Calculated properties

Q: What does scalar-relativistic Hartree-Fock give for the isolated neutral Se–Nb diatomic system (lowest-lying state found, measured from the free-atom dissociation limit) (remark: not checked against measurements)?
A: The interaction potential at an internuclear distance of 0.3 Å is 8814.5 eV, the interaction potential at an internuclear distance of 0.35 Å is 5916.8 eV, the interaction potential at an internuclear distance of 0.4 Å is 4103.9 eV, the interaction potential at an internuclear distance of 0.45 Å is 2969.9 eV, the interaction potential at an internuclear distance of 0.5 Å is 2184.5 eV and the interaction potential at an internuclear distance of 0.6 Å is 1156.3 eV.

Q: What does RPBE//rev-vdW-DF2 give for the reaction COOH* → COH* + O* on Co(0001)?
A: The transition-state energy relative to the adsorbed reactant is 1.04 eV.

Q: What does RPBE give for P located at the Σ7 (321)[-111] symmetrical tilt grain boundary in body-centred cubic W (one solute per 0.94 nm² of boundary area) (remark: the same calculation in r2SCAN missed its lab check)?
A: The impurity segregation energy from substitutional solution in bulk tungsten, energetically most favourable site (negative if bound) is -2.33 eV.

Q: What does rev-vdW-DF2 give for O2 adsorbed on Rh(111) already carrying 4.0 Cl adatoms per square nanometre (lateral cell area: 1.01 nm²) (remark: this method missed its lab check on clean surfaces)?
A: The adsorption energy E_ads (negative = bound) is -1.56 eV.

Q: What does ωB97M-V with measured sublimation enthalpies and rev-vdW-DF2's formation energy of the solid give for the reaction NbCl5(g) + 13/4 SiH4(g) → NbSi2(s) + 5/4 SiCl4(g) + 13/2 H2(g) (remark: this method missed its lab check)?
A: The 298 K reaction enthalpy is -3.81 eV.

Task: estimate the r2SCAN+rVV10 result for Se-site As in cristobalite-like germanium diselenide (space group I-42d).
Answer: Bader charge of the As atom in charge state +1 0.14 e, Bader charge of the As atom in charge state 0 -0.06 e and Bader charge of the As atom in charge state -1 -0.30 e

Q: What does r2SCAN meta-GGA give for mode I cleavage on (0001) in Ni2Al3 (space group P-3m1) (D513 structure, cut between atomic planes 1.44 Å apart, with Al outermost on both sides)?
A: The tensile stress across the cleavage plane when rigidly opened by 1.4 Å is 14.9 GPa, the tensile stress across the cleavage plane when rigidly opened by 1.9 Å is 7.67 GPa, the tensile stress across the cleavage plane when rigidly opened by 2.6 Å is 2.26 GPa and the tensile stress across the cleavage plane when rigidly opened by 3.6 Å is 0.50 GPa.

Task: estimate the HSE06 on r2SCAN geometries result for an In atom (bonded to 4 O and 1 H; to 5 O without the defect; 1.90 Å from the defect) at interstitial H (charge -1; as H on metal; nearest metals In at 1.9 Å, In at 1.9 Å, In at 2.6 Å, In at 2.6 Å and In at 3.8 Å) in amorphous In2O3 (remark: such values missed their lab check, which had only other elements; a learned potential made the glass; usually not the lowest form at this charge).
Answer: ¹¹⁵In nuclear quadrupole coupling constant (C_Q) 315 MHz

Task: estimate the transition-state theory on rev-vdW-DF2//r2SCAN+rVV10 result for the reaction Ru(chd)(CO)3 → Ru(chd)(CO)3* (between the inhibitors; Ru(chd)(CO)3 = tricarbonyl(1,3-cyclohexadiene)ruthenium) at a full inhibitor layer of butanal (bound by butanal → C4H7O* + ½ H2; 3.8 per nm²), less one molecule per cell, on bare Ru(0001) (1.57 nm² cell, gas at 10 Pa) (remark: not checked against measurements; from a constrained structure, not a true saddle; the inhibitors move aside, over an unknown barrier; the top may be a constrained point on the way into the layer; with estimated vibrations).
Answer: log10 of the first-order rate constant for reaction of the adsorbed species, in s⁻¹, at 250 °C 6.5

Q: What does RPBE ΔSCF on r2SCAN+rVV10 geometries give for an Al atom (bonded to O and 2 C, and to Co of the surface) of intact adsorbed AlMe2(OiPr) on adsorbate-free CoSi2(111) cut to expose an intact Si-Co-Si sandwich layer (θ = 0.91 nm⁻²) (remark: its lab check passed, but had no case like this; its calibration, in a metal, may not carry over; at best metastable, as a reacted form is lower)?
A: The Al 2p3/2 core-level binding energy (CLBE, Fermi-level reference, aligned to one measured peak) is 72.55 eV.

Q: What does PBE0-D3(BJ) give for gaseous GeCl4(NHMe2)?
A: The electric dipole moment is 6.31 D, the highest occupied molecular orbital (HOMO) energy is -8.30 eV, the computed H-L gap is 5.96 eV, the E_ZPVE is 268.1 kJ mol⁻¹, the standard-state entropy at 298 K is 458 J/(mol K) and the harmonic frequency of the strongest IR band is 412 1/cm.

Q: What does ωB97M-V/SMD//B3LYP-D4 with no outer waters give for aqueous [Ru(NH3)3(H2O)3]³⁺ (octahedral, doublet)?
A: The lowest Wiberg bond order from Ru to ammonia is 0.49, the highest Wiberg bond order from Ru to ammonia is 0.50, the minimum Ru–water Wiberg bond order is 0.30 and the largest Ru–water Wiberg bond order is 0.33.

Task: estimate the r2SCAN+rVV10 result for polar orthorhombic (Pca21) HfO2 with Ca on 3.12% of the cation sites and compensating vacancies on 1.56% of the O sites ((001) film at 0% biaxial strain, one quasi-random Hf31CaO63 cell, uniform polarization reversal through the tetragonal structure) (remark: this method missed its lab check; real films switch at far lower fields).
Answer: intrinsic coercive field for forward switching, from the steepest slope of the energy path 15.2 MV/cm and intrinsic coercive field from the maximum slope of the switching path, backward 12.4 MV/cm

Q: What does ωB97M-V//r2SCAN+rVV10 give for the reaction O-H* + Si2H6 → O-SiH3* + SiH4 on amorphous SiO2 with a methylated surface, used as a model of SiOCH, having 2.8 Si-CH3 and 1.4 OH per square nanometer (slab cell with a surface area of 1.45 nm²) (remark: r2SCAN+rVV10 missed its lab check on barriers; one patch of a glass that a learned potential made; the slab may have a lower form)?
A: The reaction barrier from the adsorbed state is 1.95 eV and the transition-state energy referenced to the reactants at infinite separation is 1.47 eV.

Q: What does r2SCAN on r2SCAN+rVV10 geometries give for a Cl atom (in Cl2Mo; bonded to Mo, and to Cu of the surface; one of 2 alike) of the adsorbed product of the step MoCl3* → MoCl2* + Cl* (earlier: MoCl5 dissociates at its bond to Cl, then the fragment gives Cl to the face) on bare Cu(111) (coverage 1.14 per nm²) (remark: the product may have lower forms)?
A: The initial-state Bader charge of Cl (no core hole) is -0.58 e, the Bader charge of Cl with the core hole (hole charge included) is -0.03 e and the number of electrons gained by the adsorbate on core-hole formation from Bader analysis, which overestimates the charge transfer is 0.73.

Q: What does HSE06 hybrid DFT give for CaPtSb (space group Pnma) (geometry optimized at the r²SCAN level, axis convention b < a < c)?
A: The specific Sharvin conductance, (001) plane is 0.326 ×10¹⁵ S/m², the specific Sharvin conductance, (100) plane is 0.335 ×10¹⁵ S/m², the specific Sharvin conductance, (010) plane is 0.511 ×10¹⁵ S/m², the specific Sharvin conductance, (110) plane is 0.461 ×10¹⁵ S/m², the specific Sharvin conductance, (101) plane is 0.330 ×10¹⁵ S/m² and the specific Sharvin conductance, (011) plane is 0.473 ×10¹⁵ S/m².

Task: estimate the r2SCAN+rVV10 result for an unsupported (101) nanosheet comprising 8 cationic layers of orthorhombic Pca21-HfO2 (c as polar axis, peroxo groups on both surfaces from 3 additional O per 36 Å² on each) (remark: not checked against measurements; it may have no barrier to the lower form; only metastable).
Answer: mean M–(μ_3-O) bond distance on the face with negative bound charge 2.06 Å, average Bader charge of 3-fold cation-coordinated oxygen at the negatively polarized surface -1.27 e, mean bond length of peroxide O bound to 1 cation (at the polarization's negative face) 2.01 Å, mean Bader charge of peroxide O bound to 1 cation (at the polarization's negative face) -0.56 e, mean bond length of peroxide O bound to 2 cations (at the polarization's negative face) 2.19 Å and mean Bader charge of peroxide O bound to 2 cations (at the polarization's negative face) -0.65 e

Task: estimate the PW6B95-D3(BJ)//ωB97X-D3(BJ) result for the gas-phase reaction MoCl5 + HOSiH2OSiH2OH → Mo(OSiH2OSiH2OH)Cl4 + HCl (path: proton relay through the neighboring OH; second reactant: a molecular model of a pair of neighbouring silanols; surface modeled: silica) (remark: not checked against measurements; the direct proton transfer may be lower).
Answer: Δ‡H at 298 K (doublet PES, referenced to separated reactants) -18.3 kJ mol⁻¹

Q: What does r2SCAN (VASP) give for Se substituting for P at the (111) coherent twin boundary in gallium phosphide (space group F-43m) (rotation twin, q = +1) (remark: not checked against measurements; uncertain by about 0.005 eV from the potential step across the fault)?
A: The dopant segregation energy at the site closest to the fault plane, taken from the side of the polar fault with the lower dopant energy, negative values meaning segregation is favored is -0.026 eV.

Q: What does harmonic transition-state theory on rev-vdW-DF2 give for the reaction CH2C(CH)CH2* → CH2C(C)CH2* + H* on Mo/N-terminated β-Mo2N(001) (remark: this method missed its lab check on barriers; the program warned about an electronic state)?
A: The log10 of the forward rate constant in s⁻¹ at 200 °C is 11.7, the log10 of the forward rate constant in s⁻¹ at 300 °C is 11.9, the log10 of the forward rate constant in s⁻¹ at 400 °C is 12.1 and the log10 of the reverse rate constant in s⁻¹ at 300 °C, per site at unit coverages is 9.0.

Q: What does rev-vdW-DF2 give for Al(N(CH3)2)I2 adsorbed on Al-terminated θ-CuAl2(001) (remark: this method missed its lab check on binding energies)?
A: The ΔG_ads (harmonic approximation, 200 °C, 10 Pa) is -0.92 eV, the ΔG_ads (harmonic approximation, 300 °C, 10 Pa) is -0.62 eV and the ΔG_ads (harmonic approximation, 400 °C, 10 Pa) is -0.33 eV.

Task: estimate the DFT-LDA result for Pca2₁ Hf0.5Zr0.5O2 with 6.25% Be on cation sites, compensated by vacancies on 3.12% of O sites (zero stress, one Hf15Zr15Be2O62 special quasirandom structure (SQS)) (remark: not checked against measurements).
Answer: cell length a 5.182 Å, cell length b 4.995 Å and c-axis length 5.035 Å

Task: estimate the r2SCAN ΔSCF result for amorphous In-Ga-Zn oxide (In:Ga:Zn = 5:1:6) (defect-free, quenched sample 4) (remark: such values missed their lab check; a learned potential made the glass).
Answer: change in the mean O 1s − In 3d binding energy difference relative to crystalline In2O3 -0.04 eV, average O 1s − Ga 2p core-level binding energy difference minus that of crystalline β-Ga2O3 -0.49 eV and change in the mean O 1s − Zn 2p binding energy difference relative to crystalline ZnO -0.50 eV

Task: estimate the r2SCAN+rVV10 result for wurtzite-type GaN with lutetium substituted on 16.7% of the cation sites (ε = 0% (biaxial), (0001) film, Ga40Lu8N48 SQS supercell, collective wurtzite-to-wurtzite inversion via the layered-hexagonal geometry) (remark: not checked against measurements).
Answer: energy barrier for polarization reversal 455.3 meV per formula unit, total energy change on polarization reversal with the dopant configuration frozen 1.6 meV per formula unit and Psp (half the switching charge along c) 123.2 μC/cm²